We ran PBEsol on a (110)-oriented zinc-blende cadmium sulfide surface (8.4 Å film) and found that its EA is 4.45 eV. Measurements on CdS (P63mc) find an electron affinity of 4.5 eV (n-type).

When a (010)-oriented CSi<sub>4</sub> surface (C2/m) (3.5 Å film) is calculated with r2SCAN, the surface energy per unit area is 0.88 J/m^2.

When the (010) surface of SiGe2N4 (P21/m) (7.6 Å film) is calculated with LDA (remark: doubtful: it includes the strain energy of another functional's geometry), the surface energy per unit area is 2.56 J/m^2.

We ran PBEsol on Vac<sub>O</sub><sup>0</sup> (site 1 of 2) in silica (Pna2<sub>1</sub>) (24-atom cell, Si-rich) (remark: doubtful: it includes the strain energy of another functional's geometry) and found that its E<sub>form</sub> is 0.85 eV.

When PbSnS2 (R-3m) is calculated with MS2 (remark: doubtful: it includes the strain energy of another functional's geometry), the ΔE<sub>f</sub> is -0.46 eV per atom.

We ran PBE on a (110)-oriented niobium arsenide surface (I4<sub>1</sub>md) (4.9 Å film) (remark: doubtful: it includes the strain energy of another functional's geometry) and found that its surface energy per unit area is 1.44 J/m^2.

We ran rev-vdW-DF2 on S-site Se (site 4 of 6) in PdTiMoS6 (Cm) (1 of 18 replaced) (remark: doubtful: it includes the strain energy of another functional's geometry) and found that its substitution energy is 0.42 eV.

When the (010) surface of FeSbS (P21/c) (5.8 Å film) is calculated with PBEsol (remark: doubtful: the gap is so narrow that the bands may be crossed or inverted), the calculated direct gap E<sub>g</sub>,dir is 0.254 eV.

We ran PBEsol on In<sub>i</sub><sup>0</sup> in In<sub>3</sub>AlGa<sub>2</sub>P<sub>6</sub> (P31m) (36-atom cell) and found that its calculated largest gap near E<sub>F</sub> is 0.415 eV and its calculated gap between the highest occupied and lowest unoccupied levels is 0.000 eV.

When C<sub>i</sub><sup>0</sup> in palladium (27-atom cell) is calculated with PBE (remark: doubtful), the electronic density of states near the Fermi level (within about 0.4 eV) is 1.305 states/eV per atom.

We ran r2SCAN+D3(BJ) on Hf<sub>2</sub>ZrTiS<sub>8</sub> (P2/m) and found that its ΔE<sub>f</sub> is -1.80 eV per atom.

We ran r2SCAN on a (11-20)-oriented GaAlP<sub>2</sub> surface (R3m) (7.8 Å film) (remark: doubtful: it includes the strain energy of another functional's geometry) and found that its surface energy per unit area is 0.96 J/m^2.

We ran vdW-DF-C09 on C substituting for N in a sheet of BN (1 in 16) and found that its EA is 5.16 eV.

We ran PBEsol on a (110)-oriented KAlTi<sub>2</sub>O<sub>6</sub> surface (Amm2) (6.4 Å film) and found that its EA is 3.37 eV.

When TaVNb<sub>2</sub>O<sub>10</sub> (P1) is calculated with PBE (remark: doubtful), the harmonic mean of the directional hole effective masses is 2.090 mₑ.

We ran LDA on Ge substituting for Ga (site 3 of 4) in Ga4SbAs3 (P3m1) (1 in 16) and found that its calculated gap between the highest occupied and lowest unoccupied levels is 0.000 eV.